Computed values

SiC (P63mc), Sc on Si's site at the threading edge (a-type) dislocation, 4H polytype, Burgers vector 1/3⟨11-20⟩, line along [0001], glide plane (1-100), lowest core structure found, one defect per 10.1 Å of line by HSE06 on r²SCAN geometries (remark: the same calculation in r2SCAN missed its lab check in Si; may not be converged with the cell's size; a better reconstructed core would probably bind less) => binding energy to the dislocation in charge state -1 (positive = attractive) 4.11 eV, binding energy to the dislocation in charge state 0 (positive = attractive) 4.68 eV
system of one S atom and an unsupported 1H-WSe2 monolayer with one vacant Se site in its upper face by r²SCAN+rVV10 (remark: bonds of the sheet break open; the atom probably desorbs more easily than it passes) => zero-point correction to the barrier to pass through the sheet from where it lands (from above) -0.02 eV
breaking of the Si–O bond by aqueous H3PO4 plus H3O⁺ in a Si(NH2)3-OSiH3 cluster representing silicon oxynitride, microsolvated by 3 additional H2O, c(preassociated etchant) = 1 mol/L, associative path by LC-ωPBE-D3(BJ)/SMD//B3LYP-D4 (remark: this method missed its lab check; probably overstates the barrier, as another protonated group would leave first) => Gibbs energy of activation at 25 °C taken as the largest increase from the reactants or any preceding minimum 75.9 kJ/mol, log10 of the reaction rate per bond in 1/s from the Eyring equation at 25 °C with the preassociated etchant complex at 1 M -0.5
amorphous Ga-Zn oxide (Ga:Zn = 1:2), O atom (bonded to 1 Ga and 2 Zn; 3.19 Å from the defect) at an O vacancy holding two H (charge +2; as one H on metal and a hydroxyl; the missing O was bonded to 1 Ga and 3 Zn; nearest metals Ga at 1.7 Å, Zn at 2.1 Å, Zn at 2.3 Å, Zn at 2.9 Å and Ga at 3.4 Å) by HSE06 on r²SCAN geometries (remark: such values missed their lab check; a learned potential made the glass) => ¹⁷O quadrupole coupling constant (C_Q) 6.56 MHz
(Ga, Y) co-doped layered hexagonal AlN with 4.17% Ga and 4.17% Y on the cation sites, layers held flat, relaxed lattice parameters and positions (zero stress), one Al44Ga2Y2N48 SQS, no configurational averaging by HSE06 on r²SCAN+rVV10 geometries (remark: not checked against measurements) => valence band offset relative to the wurtzite phase (anion-aligned) 1.18 eV, CBM offset from the wurtzite phase with alignment at the anions 0.19 eV
cubic BN, nitrogen vacancy paired with a silicon dopant on a boron site, charge 0, spin 1, about C3v symmetry, nucleus: B with 4 N at 1.55 to 1.57 Å, 4.22 Å from the atom with the most spin, mean of 6 alike by HSE06 (remark: in a test radical the isotropic part was over 25% off the all-electron value) => isotropic component of the boron-11 hyperfine interaction 6.07 MHz, ¹¹B anisotropic hyperfine constant b (A∥ = a + 2b) 1.02 MHz
wurtzite AlN, aluminum vacancy paired with a magnesium dopant on an aluminum site, charge 0, spin 1, about Cs symmetry, nucleus: N with 3 Al at 1.88 to 1.90 Å, 3.56 Å from the atom with the most spin, mean of 2 alike by HSE06 (remark: the ground state is unsure; may be spin-contaminated) => smallest-magnitude principal value of the ¹⁴N hyperfine tensor -5.82 MHz, ¹⁴N A-tensor eigenvalue of intermediate magnitude -6.10 MHz, largest-magnitude principal value of the ¹⁴N hyperfine tensor 50.6 MHz, core-polarization correction to the ¹⁴N Fermi-contact hyperfine coupling -18.7 MHz
α-quartz SiO2(10-10) with 7.6 vicinal silanols per nm², band of the O-H stretch of hydrogen-bonded OH bonded to Hf and Si (the higher in wavenumber of 2 such; one mode per cell) at the reacting site after the step O-H* + HfCl4 → O-HfCl3* + HCl, cell area 1.3 nm² by PBEsol (remark: such values missed their lab check in r2SCAN+rVV10; the product may have lower forms) => harmonic wavenumber 3317 cm-1
bare Co(0001), C atom (in C6H14N; bonded to 3 H and C; one of 4 alike) of the adsorbed product of the step SiH3(NiPr2) → SiH3* + NiPr2*, coverage 1.19 per nm² by r²SCAN ΔSCF on r²SCAN+rVV10 geometries (remark: its lab check passed, but had no case like this; the product may have lower forms) => C 1s core-level binding energy (CLBE, Fermi-level reference, aligned to one measured peak) 284.45 eV
thermal ALD of Mo on Mo(110) from Mo(CH2CHCH2)4, then O2, then CH3OH, doses: 10 Pa for 2 s then 100 Pa for 10 s then 100 Pa for 10 s, with 5 s purges by a mean-field microkinetic model on rev-vdW-DF2 (worse than guessing on published processes) (remark: this model missed its lab check; the precursor already loosens a ligand as it lands; the model has no sink for the precursor's carbon, so any that stays limits growth; saturation is unsure, as dense layers rebuild the surface; no growth of Mo, with solid MoO2 favoured; that may be false, as this functional puts deposition too far uphill) => net per-cycle Mo growth at 200 °C 0.00 atoms/nm²
oxidation reaction of GeH(SiH3)(OH)-SiH3 (cluster representation of SiGe) at its Ge–Si bond with the aqueous H2O2/F⁻ system, 3 extra explicit H2O, preassociated etchant at 1 mol/L, multistep oxidation by B3LYP-D4/C-PCM (remark: this method missed its lab check; ωB97M-V's barriers for Ge and SiGe are far above those from measured etch rates) => Gibbs free energy increase at 25 °C between the two points that define the ωB97M-V barrier 75.7 kJ/mol
wurtzite GaN (P63mc, no. 186), arsenic dopant on a nitrogen site paired with an arsenic dopant on a nitrogen site, M_tot = 1 μ_B at q = +1, M_tot = 0 μ_B at q = 0 by r²SCAN (remark: this method missed its lab check) => trap level E_t − E_v (1+/0) 0.78 eV, trap depth E_c − E_t (1+/0) 1.59 eV
V_O near the interface of SiO2 on Si0.5Ge0.5(001), Si0.5Ge0.5 lattice-matched in plane to Si, 5.7 Å into the amorphous SiO2 from interface 1, total charge 0, reaction: Si-Si + H2 → Si-H + H-Si by HISS (remark: one path at one site in one model; the reactants have a lower arrangement; not checked against measurements) => energy of the reaction-path starting point relative to the neutral site and H2 at infinite separation 0.57 eV
amorphous In-Zn oxide (In:Zn = 1:5), In atom (bonded to 5 O at 2.07 to 2.28 Å), defect-free, quenched sample 4 by r²SCAN (remark: such values missed their lab check, which had only other elements; a learned potential made the glass; the sign means little, as η is near 1) => ¹¹⁵In quadrupolar coupling constant C_Q -94 MHz, quadrupolar asymmetry parameter η_Q 0.95
amorphous gallium zinc oxide with an atomic Ga:Zn ratio of 5:1, O atom (neighbours Ga at 1.91 Å (which has 4 O), Ga at 1.93 Å (4 O), Ga at 2.00 Å (4 O); 2.1 Å from the defect) at an O vacancy (charge +2; the missing O was bonded to 3 Ga; nearest metals Ga at 1.9 Å, Ga at 2.8 Å, Ga at 2.9 Å, Ga at 3.1 Å and Ga at 3.6 Å), broadening width 1 eV, energies corrected to reproduce the experimental peak in ZnO by r²SCAN with a full core hole (remark: not checked against measurements; a learned potential made the glass; includes a lasting rearrangement of the glass) => oxygen K-edge photoabsorption cross section at peak 1 of 2 1.77 Mb, O K-edge absorption cross section at the 2nd of 2 peaks 0.61 Mb
(010) surface of NiSi (indexed in Pnma with b as the shortest axis), initially clean, following adsorption of 21.3 oxygen atoms per nm², reaction H2O(g) → O(surface) + H2(g), 1.13 nm² surface cell by r²SCAN+rVV10 (remark: not checked against measurements; a rebuilt layer, which a real surface needn't reach; the starting surface has a lower form) => mean ΔE_rxn from zero up to this coverage -1.55 eV
p(2×2)-O on Ir(111) at a quarter monolayer in fcc hollows, band of the bend of CH bonded to two C and Ru (the 3rd highest in wavenumber of 7 such; one mode per cell) at the reacting site after the step RuCp2 → C10H9Ru* + H* (RuCp2 dissociates at a C-H bond of a ring), cell area 1.0 nm² by rev-vdW-DF2 (remark: such values missed their lab check in r2SCAN+rVV10; the product may have lower forms) => harmonic wavenumber 1231 cm-1
CuAu-ordered Ga0.5Al0.5As (P-4m2, no. 115), vanadium dopant on a gallium site, chemically ordered alloy, elemental reservoirs (Δμ_i = 0 for all species) by HSE06 (remark: a hybrid suits this metal reservoir poorly; not checked against measurements) => defect formation energy with E_F halfway between the VBM and CBM 0.30 eV, stable charge state q at midgap E_F 0.00 e, defect formation energy at the valence band maximum (q = 0) 0.30 eV, defect formation energy at the valence band maximum (q = -1) 1.73 eV
clean GaN(11-20) surface, neutral Ca atom on Ga's site, 1.14 nm² surface cell by r²SCAN+rVV10 (remark: includes a rearrangement of the surface) => mean Ca–host bond length with Ca in the top atomic layer 2.44 Å
diamond-cubic Ge (Fd-3m, no. 227), carbon–vacancy pair, at the measured lattice, charge -3, spin 1/2, about Cs symmetry, nucleus: Ge with 4 Ge at 2.45 to 2.49 Å, 3.54 Å from the atom with the most spin, mean of 2 alike by HSE06 (remark: the isotropic part lacks core polarization) => principal HFCC A(⁷³Ge), smallest in magnitude -12.8 MHz, ⁷³Ge hyperfine principal value A_2 (ordered by magnitude) -13.1 MHz, largest-magnitude principal value of the ⁷³Ge hyperfine tensor -21.4 MHz
amorphous indium gallium oxide with an atomic In:Ga ratio of 2:1, O vacancy holding one H (charge -1; with two electrons trapped on metals) by r²SCAN (remark: not checked against measurements; a learned potential made the glass; without the cell's charged background, about 0.2 eV higher per unit of positive charge; with the core hole its sign may differ; most sites may ionize in a larger cell; some sites aren't minima in HSE06; some sites include a lasting rearrangement of the glass; most sites are probably less stable than at charge +1) => initial-state O 1s binding energy shift (averaged over O atoms within 4 Å of the defect, relative to the same atoms in the defect-free structure, mean of 23 sites) -0.04 eV, minimum over 23 defect sites of the mean initial-state O 1s core-level binding-energy shift of O atoms within 4 Å of the defect, relative to the same atoms without the defect -0.28 eV, initial-state O 1s core-electron binding energy shift (ΔCEBE) from the same atoms in the defect-free host, averaged over O within 4 Å of the defect, maximum of 23 sites sampled 0.23 eV
W (Pm-3n, no. 223), helium diffusing interstitially, at the highest-energy saddle point for 3D diffusion, He coordinated by 5 W by r²SCAN => energy ħω of the lower of the two He modes transverse to the diffusion path (frozen lattice) 44 meV, upper local-mode energy ħω_⊥ of helium transverse to the path (frozen host) 44 meV
the aqueous cleavage of the Si-O bond of Si(OH)2F-OSiH3 (a cluster model of SiO2) by HF, 6 further explicit waters, etchant at 1 mol/L, an alternative to the lowest path found, associative path by ωB97M-V/SMD//B3LYP-D4 (remark: this method missed its lab check) => Gibbs energy of activation at 25 °C taken as the largest increase from the reactants or any preceding minimum 34.3 kJ/mol
the reaction RuO4* → RuO3* + O* on Ru/Si-terminated CsCl-type RuSi(110) precovered with 16.5 Ru per nm², 0.97 nm² cell by rev-vdW-DF2 (remark: this method missed its lab check on clean surfaces' barriers; the surface itself rearranges; it may split as it lands; the program warned about an electronic state) => activation energy (E_a) relative to the adsorbed reactant state 0.19 eV
monoclinic ZrO2, fluorine interstitial paired with a fluorine dopant on an oxygen site, charge -1, spin 1/2, on the O site with 3 Zr at a mean 2.09 Å, about C1 symmetry, nucleus: O with 4 Zr at 2.13 to 2.30 Å, 2.3 Å from the atom with the most spin by HSE06 => ¹⁷O HFC principal value A_ii (lowest in magnitude) 1.40 MHz, ¹⁷O principal hyperfine coupling constant (middle by magnitude) 2.46 MHz, ¹⁷O HFC principal value A_ii (greatest in magnitude) -7.84 MHz, A_iso^core(¹⁷O) 1.60 MHz
non-crystalline In–Ga–Zn oxide with [In]:[Ga]:[Zn] = 1:3:2, Ga atom (bonded to 4 O; 3.71 Å from the defect) at an O vacancy (charge 0; the missing O was bonded to 2 Ga and 1 Zn; nearest metals Ga at 1.5 Å, Ga at 1.6 Å, Zn at 1.9 Å, Ga at 3.5 Å and Zn at 3.5 Å) by r²SCAN (remark: not checked against measurements; a learned potential made the glass; with the core hole its sign may differ) => Ga 1s BE shift (initial state only) vs. mean Ga BE of the defect-free film 0.20 eV, ΔE_B(Ga 1s, initial state) with respect to the same site in the defect-free cell -0.02 eV
HNMe2 adsorbed on Si(111), with one OH on each top Si atom, undissociated, 0.87 molecules/nm² by r²SCAN+rVV10 (remark: not checked against measurements; an idealized termination) => E_ads (negative for stable adsorption) -0.86 eV
amorphous InGaZnO4 of low density (5.24 g/cm³), Zn atom (bonded to 4 O; 3.06 Å from the defect) at an O vacancy with one H 2.5 Å away (charge -1; as H on metal; the missing O was bonded to 2 In and 2 Zn; the metals nearest to the vacant site are In at 1.7 Å, Zn at 1.8 Å, In at 2.1 Å, Zn at 2.3 Å and Ga at 3.4 Å) by r²SCAN (remark: such values missed their lab check; a learned potential made the glass; it may ionize in a larger cell; metals trap two of the electrons, and in HSE06 such forms are almost never as stable as charge +1) => ⁶⁷Zn C_Q -10.8 MHz, quadrupolar asymmetry parameter η_Q 0.65
gas-phase dissociative electron attachment e⁻ + AlMe2(OPh) → AlMe2 + OPh⁻ by CCSD(T)//ωB97X-D3(BJ) (remark: not checked against measurements) => minimum energy thermochemically required for the reaction at 0 K 2.20 eV
monoclinic HfO2 (P21/c), In on Hf's site next to interstitial H, charge +1, spin 1/2, about C1 symmetry, nucleus: O with 3 Hf at 2.09 to 2.14 Å and 1 O at 2.32 Å, 2.32 Å from the atom with the most spin by r²SCAN on HSE06 geometries => C_Q(¹⁷O) -4.86 MHz, net spin within the atom's Voronoi cell 0.316 electrons
amorphous indium zinc oxide with an atomic In:Zn ratio of 1:1, In atom (bonded to 6 O; 3.95 Å from the defect) at interstitial H (charge -1; as a hydroxyl; nearest metals In at 2.6 Å, Zn at 2.6 Å, In at 2.6 Å, In at 2.9 Å and Zn at 2.9 Å) by r²SCAN (remark: such values missed their lab check, which had only other elements; a learned potential made the glass; metals trap two of the electrons, and in HSE06 such forms are almost never as stable as charge +1; includes a lasting rearrangement of the glass) => ¹¹⁵In quadrupolar coupling constant C_Q 308 MHz, quadrupolar asymmetry parameter η_Q 0.58
TaC (Fm-3m, no. 225), freestanding 0.22 nm thick membrane with (100) surface orientation, made, 1-atomic-layer slab by r²SCAN (remark: magnetic here, unlike the bulk, perhaps spuriously) => largest atomic moment, m_max 0.68 μ_B, minimum local magnetic moment (negative if antiparallel to the largest) -0.06 μ_B, net total of the atom-resolved magnetic moments (2-atom cell) 0.62 μ_B